Computed values

1. Pt₃Pd₃Zr₂ (space group Pmmm): DFT-r2SCAN plasma energy 2.01 eV, root-mean-square Fermi velocity 4.12 ×10⁵ m/s, ρ0 × λ 59.1 ×10⁻¹⁶ Ω m², plasma frequency along the direction where it is lowest 1.71 eV, plasma frequency along the direction where it is highest 2.36 eV, ρ0λ along the best axis 48.9 ×10⁻¹⁶ Ω m²
2. SnCrNa₂Br₆ (space group P1): r²SCAN+U+rVV10 zz component of the Cr electric-field-gradient tensor in its principal axis system -8.20 ×10²¹ V/m², EFG asymmetry (Cr) 0.04, abs(CQ) for Cr 29.7 MHz, highest pure quadrupole resonance frequency of chromium 14.9 MHz, zz component of the Sn electric-field-gradient tensor in its principal axis system -6.92 ×10²¹ V/m², EFG asymmetry (Sn) 0.06